Calculated properties

1. Ba2SrSc4O9 in R-3m: HSE06 (remark: doubtful: the cell and its end members may not have kept one structure) enthalpy of mixing ΔH_mix from the R3̄m end members Ba₃Sc₄O₉ and Sr₃Sc₄O₉ 13.16 meV atom⁻¹